formula  space group  case  theory  remark  result
amorphous Ta₂O₅ surface with an OH density of 4.7 nm⁻²  -  reaction O-H* + MoO2Cl2 → O-MoOCl2(OH)* at a full inhibitor layer of butylphosphonic acid (bound by BuPO3H2 + OH* → PC4H10O3* + H2O; 4.7 per nm²), less one molecule per cell,, A = 1.27 nm² per cell  optB88-vdW//r2SCAN+rVV10  not checked against measurements; a surface atom is drawn up, over an unknown barrier; one patch of a glass that a learned potential made; the reference layer relaxed to a lower form; the slab has a lower form  reaction energy (from the separated reactants to the adsorbed products) -0.09 eV
PbAu₂Ca₂  P4/mbm  r2SCAN-optimized geometry  r2SCAN + spin-orbit coupling + Boltzmann transport with a constant relaxation time  the same calculation in r2SCAN missed its lab check on Hall coefficients for a constant mean free path; the mean Hall coefficient's sign depends on the scattering that is assumed  ordinary weak-field Hall coefficient at 295 K (negative if electron-like) (field along a) 1.17 ×10⁻¹⁰ m³/C; ordinary weak-field Hall coefficient at 295 K (negative if electron-like) (field along c) 4.99 ×10⁻¹⁰ m³/C; ordinary weak-field Hall coefficient at 295 K (negative if electron-like) (averaged over directions) 2.44 ×10⁻¹⁰ m³/C
I-loss channel forming CH⁻ in DEA to gaseous CHI  -  -  PBE0-D3(BJ)//ωB97X-D3(BJ)  not checked against measurements; a ground state's spin is unsure  thermochemical threshold energy at 0 K 1.42 eV
Au₂Y₃  P4/mbm  r2SCAN-optimized geometry  HSE06  -  ballistic conductance per area (across the (001) plane) 0.337 ×10¹⁵ S/m²; ballistic conductance per area (across the (100) plane) 0.271 ×10¹⁵ S/m²; ballistic conductance per area (across the (110) plane) 0.257 ×10¹⁵ S/m²; ballistic conductance per area (across the (101) plane) 0.331 ×10¹⁵ S/m²; ballistic conductance per area (across the (111) plane) 0.322 ×10¹⁵ S/m²
vacant O site near the interface of SiO₂ on both polar faces of GaN  -  depth 2.5 Å in a-SiO₂ from interface 1 with the Ga face (0001) of GaN, site with 2 Si neighbours  HSE06  one site in one model; a metastable level; a lower state of another sort isn't counted; the defect moves or rebonds away from this site; a charge may be bound only by the small cell; this method missed its lab check; includes rebonding  mass-weighted displacement ΔQ between the charge states (+2/+1) 8.0 amu^½ Å
gas-phase bond fission of AlH(NH₃) yielding Al(NH₃) + H  -  -  r2SCAN-D4//ωB97X-D3(BJ)  not checked against measurements; a structure keeps a stray imaginary mode  bond dissociation energy at 0 K 2.95 eV
amorphous HfO₂ surface with an OH density of 6.7 nm⁻²  -  inhibitor layer of pyrrole (bound by pyrrole + OH* → C4H4N* + H2O), A = 1.19 nm² per cell  ωB97M-V//r2SCAN+rVV10  r2SCAN+rVV10 missed its lab check on layers' densities and losses; one patch of a glass that a learned potential made; the full layer is unfavourable at 200 °C and 100 Pa  saturation coverage (until sites run out or further molecules gain over 0.5 eV less than the first) 3.3 molecules per nm²
SiHI2 adsorbed on Si-terminated tetragonal MoSi2(112)  -  -  rev-vdW-DF2  this method missed its lab check; some starts fell apart, so it may be short-lived  formation energy (against HI(g), SiH4(g) and H2(g)) -2.67 eV
Gd,Ti-codoped t-ZrO₂ (P42/nmc) with 6.25% Gd and 3.12% Ti on the cation sublattice and 1.56% of O sites vacant for charge compensation  -  unstressed, disorder represented by a single Zr₂₉Gd₂TiO₆₃ quasirandom cell  PBEsol  the same calculation in r2SCAN+rVV10 missed its lab check  energy relative to the polar Pca21 phase -15.1 meV per formula unit
ZnO with 50% cation-site Mg doping in the layered-hexagonal (h-BN-type) phase, layers held planar  -  0% biaxial strain relative to the wurtzite phase's (0001) plane, one Zn₂₄Mg₂₄O₄₈ SQS cell  PBEsol  not checked against measurements  lattice constant a 3.255 Å; lattice constant c 4.634 Å
gaseous MoCl4(PMe3)2  -  name: tetrachlorobis(trimethylphosphine)molybdenum  ωB97M-V//ωB97X-D3(BJ)  the singlet is spin-contaminated, so the true gap is probably about twice this  electronic energy of the singlet relative to the triplet 0.41 eV
one Mn atom on free-standing monolayer 1T-ZrS2 with one S vacancy in the upper face  -  -  r2SCAN+rVV10  not checked against measurements  barrier to pass through the sheet from where it lands (from above) 1.86 eV; barrier to pass through the sheet from where it lands (from below) 2.23 eV